Simulation summary

β-Ga2O3 in C2/m, (001) surface, 11.3 Å film
functional: r²SCAN
mean NN distance: 1.843 Å
distance between the top and bottom atomic planes of the slab: 10.35 Å
min. internuclear distance: 1.786 Å

IrPd3 in P-3m1, (10-10) surface, 9.4 Å film
functional: PBEsol
remark: doubtful: it includes the strain energy of another functional's geometry
surface energy: 1.93 J/m²